Relaxed structures from a DFT study of the gas-phase ligand exchange Hf(CH3)Cl3 + Al(CH3)3 → Hf(CH3)2Cl2 + Al(CH3)2Cl

They can include metastable forms and fragments. Learned potentials proposed many of the starting structures.

The products' complex (1 Al, 4 C, 3 Cl, 12 H and 1 Hf atoms, singlet), relaxed in ωB97X-D3(BJ):
21
pbc="F F F"
Hf 1.326 -0.505 -0.924
C 1.217 -2.473 -1.878
H 0.39 -2.529 -2.61
H 2.153 -2.723 -2.405
H 1.031 -3.249 -1.114
Cl -0.909 -1.134 0.223
Cl -0.087 1.587 -1.355
Cl 3.022 0.438 -2.248
Al -1.54 1.058 0.345
C -3.354 1.238 -0.31
H -3.492 0.723 -1.274
H -4.081 0.812 0.402
H -3.625 2.298 -0.456
C 2.45 -0.741 0.934
H 3.369 -1.316 0.716
H 1.889 -1.27 1.722
H 2.769 0.239 1.332
C -0.754 1.775 1.969
H -0.799 2.877 1.991
H -1.28 1.408 2.867
H 0.306 1.487 2.074

An intermediate (1 Al, 4 C, 3 Cl, 12 H and 1 Hf atoms, singlet), relaxed in ωB97X-D3(BJ):
21
pbc="F F F"
Hf -1.58 -0.356 -0.158
C -2.309 -0.645 1.899
H -2.657 -1.682 2.053
H -1.57 -0.411 2.683
H -3.177 0.021 2.052
Cl -3.454 0.626 -1.175
Cl -1.607 -2.518 -1.086
Cl -0.622 1.959 0.58
Al 1.01 0.653 -0.283
C 0.106 0.308 -2.052
H 0.511 1.226 -2.52
H -0.933 0.301 -2.427
H 0.607 -0.555 -2.522
C 0.744 -0.977 0.867
H -0.034 -1.724 1.094
H 1.554 -1.586 0.425
H 1.086 -0.623 1.855
C 2.801 1.382 -0.315
H 3.502 0.707 -0.835
H 2.83 2.353 -0.837
H 3.191 1.542 0.703

The reactants' complex (1 Al, 4 C, 3 Cl, 12 H and 1 Hf atoms, singlet), relaxed in ωB97X-D3(BJ):
21
pbc="F F F"
Hf -0.238 1.261 1.415
C 1.559 0.923 -0.342
H 1.525 1.377 -1.347
H 2.409 0.217 -0.312
H 1.886 1.745 0.316
Cl -0.32 3.516 0.737
Cl -2.215 1.004 2.671
Cl 1.446 1.25 3.062
Al 0.091 -0.477 -0.536
C -0.021 -1.264 1.34
H -0.808 -2.007 1.118
H -0.227 -0.98 2.386
H 0.947 -1.794 1.388
C -1.598 0.66 -0.638
H -2.363 -0.136 -0.656
H -1.451 1.018 -1.672
H -2.101 1.507 -0.143
C 0.332 -1.754 -1.972
H 0.44 -1.252 -2.947
H 1.233 -2.371 -1.818
H -0.527 -2.442 -2.05
